Computed values

Hf2ZnC [P63/mmc], P substituting for C, 1 in 8; r2SCAN; cell parameter a: 3.296 Å; c-axis lattice parameter: 14.19 Å; average distance from the dopant site to its 6 nearest neighbors: 2.430 Å; relative variation of the volume per atom: 2.240 %
TiTa₃Mg₄N₈ [R-3m, #166], oxygen substitutional on nitrogen (next to 3 Mg, 2 Ta and 1 Ti), 1 in 16; r2SCAN; cell parameter a: 6.075 Å; c-axis lattice parameter: 15.38 Å; average distance from the dopant site to its 6 nearest neighbors: 2.215 Å; relative variation of the volume per atom: -0.111 %
AlGaBAs₃ [Pm, #6], selenium substitutional on arsenic (site 6 of 6), 1 in 24; PBEsol; cell parameter a: 6.659 Å; unit-cell edge length b: 3.777 Å; c-axis lattice parameter: 9.298 Å; relative variation of the volume per atom: 0.381 %
LaIrZn [P31m]; r2SCAN; cell parameter a: 7.302 Å; c-axis lattice parameter: 4.064 Å
TaYGe [I4/mmm, #139], niobium substitutional on tantalum, 1 in 10; r2SCAN; cell parameter a: 4.013 Å; c-axis lattice parameter: 15.73 Å; average distance from the dopant site to its 8 nearest neighbors: 2.829 Å; relative variation of the volume per atom: 0.030 %
SnGe9Si2 [P-4m2]; r2SCAN; cell parameter a: 4.035 Å; c-axis lattice parameter: 17.12 Å
In2GaAs2Sb [I-4m2]; r2SCAN; cell parameter a: 4.320 Å; c-axis lattice parameter: 18.39 Å; density ρ: 5.526 g/cm3; mean nearest-neighbour (NN) spacing: 2.610 Å; shortest nearest-neighbor distance: 2.526 Å
AlCoIrTi [F-43m, #216], copper substitutional on iridium, 1 in 8; r2SCAN; cell parameter a: 5.992 Å; average distance from the dopant site to its 8 nearest neighbors: 2.595 Å; relative variation of the volume per atom: 0.045 %
In4Al2P5As [Cm], Si substituting for P (site 3 of 5), 1 in 15; r2SCAN; cell parameter a: 17.91 Å; unit-cell edge length b: 4.099 Å; c-axis lattice parameter: 8.215 Å; average distance from the dopant site to its 4 nearest neighbors: 2.510 Å; relative variation of the volume per atom: 0.540 %
Ga₅In₃P₇Sb [Pm, #6], aluminum substitutional on indium (site 2 of 3), 1 in 6; r2SCAN; cell parameter a: 6.961 Å; unit-cell edge length b: 4.005 Å; c-axis lattice parameter: 13.35 Å; average distance from the dopant site to its 4 nearest neighbors: 2.427 Å; relative variation of the volume per atom: -1.581 %
Ga4Al3P7 [Imm2], Si substituting for Ga (site 1 of 2), 1 in 8; r2SCAN; cell parameter a: 3.876 Å; unit-cell edge length b: 26.86 Å; c-axis lattice parameter: 5.436 Å; average distance from the dopant site to its 4 nearest neighbors: 2.285 Å; relative variation of the volume per atom: -0.883 %
δ-Al₃Pd₂ [P-3m1, #164], iridium substitutional on aluminum (6-fold site), 1 in 18; r2SCAN; cell parameter a: 4.238 Å; c-axis lattice parameter: 5.137 Å; average distance from the dopant site to its 6 nearest neighbors: 2.639 Å; relative variation of the volume per atom: 0.567 %
AlHf₃N [Cmcm, #63], tantalum substitutional on hafnium (15-fold site), 1 in 18; r2SCAN; cell parameter a: 3.297 Å; unit-cell edge length b: 11.30 Å; c-axis lattice parameter: 8.839 Å; average distance from the dopant site to its 2 nearest neighbors: 2.209 Å; relative variation of the volume per atom: -0.900 %
BiPt₉Sc₂ [P4/mmm, #123]; PBEsol; cell parameter a: 3.990 Å; c-axis lattice parameter: 12.09 Å
W₄TaTi [Cmmm, #65]; r2SCAN; cell parameter a: 4.486 Å; unit-cell edge length b: 9.649 Å; c-axis lattice parameter: 4.492 Å; density ρ: 16.46 g/cm3; mean nearest-neighbour (NN) spacing: 2.727 Å; shortest nearest-neighbor distance: 2.690 Å
AgPt₉Mg₂ [P4/mmm, #123], indium substitutional on magnesium, 1 in 8; r2SCAN; cell parameter a: 3.946 Å; c-axis lattice parameter: 11.87 Å; average distance from the dopant site to its 12 nearest neighbors: 2.809 Å; relative variation of the volume per atom: 0.573 %
Zr₅Ge₃ [P6₃/mcm, #193], strontium substitutional on zirconium (8-fold site), 1 in 20; r2SCAN; cell parameter a: 8.117 Å; c-axis lattice parameter: 5.682 Å; average distance from the dopant site to its 8 nearest neighbors: 2.953 Å; relative variation of the volume per atom: 2.024 %
In₂AgTe₃I [Cm, #8]; PBEsol; cell parameter a: 14.58 Å; unit-cell edge length b: 4.443 Å; c-axis lattice parameter: 7.818 Å; density ρ: 5.636 g/cm3; mean nearest-neighbour (NN) spacing: 2.759 Å; conventional unit-cell parameter β: 99.74 °
FeMnSr₂O₆ [P4/mmm, #123]; r2SCAN; cell parameter a: 3.811 Å; c-axis lattice parameter: 7.651 Å
Zn₂HgCdS₄ [P-42m, #111], aluminum substitutional on zinc, 1 in 8; r2SCAN; cell parameter a: 5.598 Å; c-axis lattice parameter: 5.801 Å; average distance from the dopant site to its 4 nearest neighbors: 2.285 Å; relative variation of the volume per atom: 1.201 %
W₄TaSi₁₀ [I4/mmm, #139], rhenium substitutional on tungsten (site 1 of 2), 25% Re; r2SCAN; cell parameter a: 3.218 Å; c-axis lattice parameter: 39.18 Å; average distance from the dopant site to its 10 nearest neighbors: 2.614 Å; relative variation of the volume per atom: -0.650 %
γ-magnesium orthogermanate, silicon substitutional on germanium, 1 in 8; r2SCAN; cell parameter a: 8.225 Å; average distance from the dopant site to its 4 nearest neighbors: 1.670 Å; relative variation of the volume per atom: -0.830 %
pentamolybdenum trisilicide (Mo₅Si₃) [C2/c, #15], hafnium substitutional on molybdenum (15-fold site), 1 in 20; r2SCAN; cell parameter a: 10.85 Å; unit-cell edge length b: 9.677 Å; c-axis lattice parameter: 4.920 Å; average distance from the dopant site to its 15 nearest neighbors: 2.911 Å; relative variation of the volume per atom: 1.172 %
Hg₃CdSTe₃ [Amm2, #38], indium substitutional on cadmium, 1 in 4; r2SCAN; cell parameter a: 4.551 Å; unit-cell edge length b: 9.082 Å; c-axis lattice parameter: 12.85 Å; average distance from the dopant site to its 4 nearest neighbors: 2.766 Å; relative variation of the volume per atom: 0.942 %
tin diselenide (SnSe₂), isolated sheet; r2SCAN; cell parameter a: 3.836 Å; mean nearest-neighbour (NN) spacing: 2.717 Å; thickness between the outermost atoms: 3.149 Å; mean bond length at the Se site for 3-fold coordination: 2.717 Å
Sc3Co2Zn [P4/mmm]; PBEsol; cell parameter a: 3.093 Å; c-axis lattice parameter: 9.842 Å; density ρ: 5.611 g/cm3; mean nearest-neighbour (NN) spacing: 2.693 Å; shortest nearest-neighbor distance: 2.649 Å
La5YSb6 [C2/m]; r2SCAN; cell parameter a: 7.968 Å; unit-cell edge length b: 13.80 Å; c-axis lattice parameter: 7.970 Å
ZnMgTe₂ [Pnma, #62]; HSE06; cell parameter a: 11.28 Å; unit-cell edge length b: 4.477 Å; c-axis lattice parameter: 11.57 Å; density ρ: 3.920 g/cm3; mean nearest-neighbour (NN) spacing: 2.679 Å; shortest nearest-neighbor distance: 2.627 Å
IrTi [Cmcm, #63]; r2SCAN; cell parameter a: 6.897 Å; unit-cell edge length b: 8.191 Å; c-axis lattice parameter: 4.207 Å; density ρ: 13.42 g/cm3; mean nearest-neighbour (NN) spacing: 2.645 Å; shortest nearest-neighbor distance: 2.635 Å
Sc7Co2Se2 [Imm2]; r2SCAN; cell parameter a: 3.569 Å; unit-cell edge length b: 13.90 Å; c-axis lattice parameter: 8.622 Å
VCo3 [Pm-3m], Pd substituting for V, 1 in 8; r2SCAN; cell parameter a: 3.488 Å; average distance from the dopant site to its 12 nearest neighbors: 2.501 Å; relative variation of the volume per atom: 1.034 %
Tl₂PdBr₂Cl₄ [I4/mmm, #139]; HSE06; cell parameter a: 7.166 Å; c-axis lattice parameter: 10.12 Å; density ρ: 5.219 g/cm3; mean nearest-neighbour (NN) spacing: 2.627 Å; shortest nearest-neighbor distance: 2.311 Å